Relaxed structures from a DFT study of Li on Zn's site in ZnSe (F-43m)

They can include metastable forms and reference structures, such as a clean host or a free molecule. Learned potentials proposed many of the starting structures, and made any amorphous part.

A periodic cell (LiSe128Zn127, charge -1), relaxed in r2SCAN:
256
Lattice="-11.3332 11.3332 11.3332 11.3332 -11.3332 11.3332 11.3332 11.3332 -11.3332" pbc="T T T"
Se 9.904 9.905 -9.904
Zn 11.295 8.515 -8.515
Zn 8.514 11.295 -8.515
Se 9.915 7.071 -7.071
Se 7.071 9.915 -7.071
Zn 5.662 5.663 -5.662
Zn 11.33 5.663 -5.663
Zn 8.496 8.497 -5.671
Zn 5.663 11.331 -5.663
Se 15.579 4.252 -4.252
Se 12.75 7.084 -4.251
Se 9.917 9.917 -4.255
Se 7.084 12.75 -4.251
Se 4.252 15.58 -4.252
Se 4.247 4.248 -4.247
Se 9.916 4.245 -4.244
Se 7.08 7.081 -4.247
Se 4.244 9.917 -4.244
Zn 5.654 2.824 -2.823
Zn 11.333 2.83 -2.83
Zn 17.004 2.836 -2.836
Zn 2.823 5.654 -2.823
Zn 8.497 5.664 -2.832
Zn 14.165 5.669 -2.835
Zn 5.664 8.498 -2.832
Zn 11.331 8.502 -2.839
Zn 2.829 11.333 -2.83
Zn 8.501 11.331 -2.839
Zn 5.668 14.165 -2.835
Zn 2.836 17.005 -2.836
Se 4.239 1.417 -1.417
Se 9.914 1.415 -1.415
Se 15.588 1.416 -1.416
Se 1.416 4.239 -1.417
Se 7.081 4.249 -1.417
Se 12.75 4.249 -1.415
Se 4.248 7.082 -1.417
Se 9.917 7.084 -1.417
Se 1.414 9.914 -1.415
Se 7.083 9.917 -1.417
Se 4.249 12.751 -1.415
Se 1.415 15.589 -1.416
Li 0 0 0
Zn 5.644 0 0
Zn 11.333 0 0
Zn 17.021 0 0
Zn 2.818 2.818 0.038
Zn 8.493 2.832 0.002
Zn 14.172 2.832 -0.002
Zn -0.001 5.645 0
Zn 5.669 5.67 0.003
Zn 11.333 5.667 0
Zn 2.831 8.493 0.002
Zn 8.503 8.503 0
Zn -0.001 11.333 0
Zn 5.666 11.333 0
Zn 2.831 14.173 -0.002
Zn -0.001 17.021 0
Se 4.239 -1.417 1.417
Se 9.914 -1.415 1.415
Se 15.588 -1.416 1.416
Se 1.428 1.428 1.429
Se 7.077 1.416 1.416
Se 12.752 1.415 1.415
Se 18.426 1.417 1.417
Se -1.418 4.239 1.417
Se 9.915 4.249 1.416
Se 15.584 4.249 1.418
Se 4.261 4.262 1.418
Se 1.415 7.078 1.416
Se 7.088 7.088 1.417
Se 12.748 7.084 1.418
Se -1.416 9.914 1.415
Se 4.249 9.915 1.416
Se 9.918 9.918 1.419
Se 7.083 12.749 1.418
Se 1.414 12.752 1.415
Se -1.417 15.589 1.416
Se 4.248 15.585 1.418
Se 1.416 18.427 1.417
Zn 5.654 -2.824 2.824
Zn 11.333 -2.83 2.83
Zn 17.004 -2.836 2.837
Zn 2.818 0.038 2.819
Zn 8.493 0.002 2.832
Zn 14.172 -0.002 2.832
Zn 0.037 2.818 2.819
Zn 5.661 2.836 2.837
Zn 11.332 2.83 2.83
Zn 17.012 2.824 2.824
Zn -2.824 5.654 2.824
Zn 2.836 5.662 2.837
Zn 8.501 5.669 2.836
Zn 14.168 5.664 2.832
Zn 0.001 8.493 2.832
Zn 5.668 8.501 2.836
Zn 11.335 8.502 2.84
Zn -2.831 11.333 2.83
Zn 2.829 11.333 2.83
Zn 8.501 11.335 2.84
Zn -0.003 14.173 2.832
Zn 5.664 14.169 2.832
Zn -2.837 17.004 2.837
Zn 2.823 17.012 2.824
Se 4.247 -4.248 4.248
Se 9.916 -4.245 4.245
Se 1.416 -1.417 4.24
Se 7.081 -1.417 4.249
Se 12.75 -1.416 4.25
Se -1.418 1.417 4.24
Se 9.915 1.416 4.25
Se 15.584 1.417 4.249
Se -4.248 4.248 4.248
Se 12.749 4.245 4.245
Se -1.418 7.082 4.249
Se -4.245 9.917 4.245
Se 1.415 9.915 4.25
Se 4.244 12.75 4.245
Se -1.416 12.751 4.25
Se 1.417 15.585 4.249
Se 15.58 -4.252 4.253
Se 4.261 1.418 4.262
Se 1.417 4.262 4.262
Se 7.086 4.252 4.253
Se 4.252 7.086 4.253
Se 9.915 7.084 4.252
Se 7.084 9.916 4.252
Se -4.253 15.58 4.253
Zn -0.001 0 5.645
Zn 5.662 -5.663 5.663
Zn 11.33 -5.663 5.664
Zn 2.823 -2.824 5.655
Zn 8.497 -2.832 5.665
Zn 14.165 -2.836 5.669
Zn 5.669 0.002 5.67
Zn 11.333 0 5.667
Zn -2.824 2.824 5.655
Zn 2.836 2.836 5.662
Zn 8.501 2.836 5.669
Zn 14.168 2.832 5.665
Zn -5.663 5.663 5.663
Zn 0.002 5.67 5.67
Zn 5.67 5.671 5.671
Zn 11.335 5.663 5.664
Zn -2.833 8.498 5.665
Zn 2.835 8.501 5.669
Zn 8.509 8.509 5.679
Zn -5.664 11.331 5.664
Zn -0.001 11.333 5.667
Zn 5.663 11.335 5.664
Zn -2.836 14.165 5.669
Zn 2.831 14.169 5.665
Se 9.915 -7.071 7.072
Se 12.75 -4.251 7.085
Se 7.08 -4.247 7.081
Se 4.248 -1.417 7.082
Se 9.917 -1.418 7.084
Se 1.415 1.416 7.078
Se 7.088 1.417 7.089
Se 12.748 1.418 7.084
Se -1.418 4.249 7.082
Se 4.252 4.252 7.087
Se 9.915 4.251 7.085
Se -4.248 7.081 7.081
Se 1.416 7.088 7.089
Se 7.085 7.085 7.086
Se 12.75 7.071 7.072
Se -7.072 9.915 7.072
Se -1.418 9.917 7.084
Se 4.251 9.916 7.085
Se 9.916 9.916 7.094
Se 1.417 12.749 7.084
Se -4.252 12.75 7.085
Se 7.071 12.751 7.072
Zn 11.295 -8.515 8.515
Zn 8.496 -5.671 8.497
Zn 5.664 -2.832 8.498
Zn 11.331 -2.84 8.502
Zn 2.831 0.002 8.494
Zn 8.503 0 8.504
Zn 0.001 2.832 8.494
Zn 5.668 2.836 8.502
Zn 11.335 2.84 8.502
Zn -2.833 5.664 8.498
Zn 2.835 5.669 8.502
Zn 8.509 5.679 8.51
Zn -5.672 8.497 8.497
Zn -0.001 8.503 8.504
Zn 5.678 8.509 8.51
Zn 11.37 8.515 8.515
Zn -8.516 11.295 8.515
Zn -2.84 11.331 8.502
Zn 2.839 11.335 8.502
Zn 8.514 11.371 8.515
Se 9.904 -9.905 9.905
Se 7.071 -7.071 9.916
Se 9.917 -4.255 9.918
Se 4.244 -4.245 9.917
Se 1.414 -1.415 9.915
Se 7.083 -1.418 9.918
Se -1.416 1.415 9.915
Se 4.249 1.416 9.916
Se 9.918 1.419 9.919
Se -4.245 4.245 9.917
Se 1.415 4.249 9.916
Se 7.084 4.251 9.916
Se -7.072 7.071 9.916
Se -1.418 7.084 9.918
Se 4.251 7.084 9.916
Se 9.916 7.094 9.917
Se -9.905 9.905 9.905
Se -4.256 9.917 9.918
Se 1.418 9.918 9.919
Se 7.093 9.916 9.917
Zn 8.514 -8.515 11.296
Zn 5.663 -5.663 11.331
Zn 2.829 -2.83 11.334
Zn 8.501 -2.84 11.332
Zn -0.001 0 11.334
Zn 5.666 0 11.334
Zn -2.831 2.83 11.334
Zn 2.829 2.83 11.333
Zn 8.501 2.84 11.336
Zn -5.664 5.663 11.331
Zn -0.001 5.667 11.334
Zn 5.663 5.663 11.336
Zn -8.516 8.515 11.296
Zn -2.84 8.502 11.332
Zn 2.839 8.502 11.336
Zn 8.514 8.515 11.371
Se 7.083 1.418 12.749
Se 1.417 7.084 12.749
Se 7.084 -4.251 12.751
Se 4.249 -1.416 12.751
Se 1.414 1.415 12.752
Se -1.416 4.249 12.751
Se 4.244 4.245 12.75
Se -4.252 7.084 12.751
Se 7.071 7.071 12.751
Zn 5.668 -2.836 14.166
Zn 2.831 -0.002 14.173
Zn -0.003 2.832 14.173
Zn 5.664 2.832 14.169
Zn -2.836 5.669 14.166
Zn 2.831 5.664 14.169
Se 4.252 -4.252 15.58
Se 1.415 -1.416 15.589
Se -1.417 1.416 15.589
Se 4.248 1.417 15.585
Se 1.417 4.249 15.585
Se -4.253 4.252 15.58
Zn 2.836 -2.836 17.005
Zn -0.001 0 17.022
Zn -2.837 2.836 17.005
Zn 2.823 2.824 17.013
Se 1.416 1.417 18.427
